Q: What does LDA give for a neutral vacant Mo site (Va_Mo) in V-Mo-Mn compound VMoMn4 in F-43m, cubic (24-atom cell, from the pure elements) (remark: doubtful: it includes the strain energy of another functional's geometry)?
A: The defect formation energy is 4.0 eV.

Task: estimate the r2SCAN result for a neutral vacant Ga site (VGa) (site 1 of 2) in In5Ga2PSb6 in Cm, monoclinic (42-atom cell, from the pure elements).
Answer: defect formation energy 2.7 eV

Q: What does r2SCAN give for a neutral Pd-on-Ga antisite (5-fold site) in Y2Pd4Ga3Ge in P-4m2 (30-atom cell, from the pure elements)?
A: The defect formation energy is 1.1 eV.

Q: What does HSE06 give for a neutral vacant S site (VS) (next to 4 Zn) in Cd2Zn3S3Se2 in Cm, monoclinic (30-atom cell, from the pure elements)?
A: The defect formation energy is 4.0 eV.

Task: estimate the r2SCAN result for a neutral vacant N site (Va_N) (next to 3 Ti, 2 V and 1 Zr) in zirconium titanium vanadium nitride (ZrTi4VN6) in P1, triclinic (36-atom cell, from the pure elements).
Answer: defect formation energy 2.7 eV

Task: estimate the r2SCAN result for a neutral vacant Se site (VSe) (3-fold site) in cesium strontium tin selenide (Cs2SrSn2Se4) in C2/m, monoclinic (27-atom cell, from the pure elements).
Answer: defect formation energy 2.7 eV

Q: What does PET-OMat-S (machine-learned potential) give for a neutral Ag-on-Ce antisite defect in tetragonal AgCeAs2 in P4/nmm (32-atom simulation cell, with respect to the elemental phases)?
A: The defect formation energy is 4.1 eV.

Q: What does PBEsol give for a neutral Au vacancy in A15 Zr3Au in Pm-3n (32-atom cell, Zr-rich)?
A: The defect formation energy is 2.7 eV.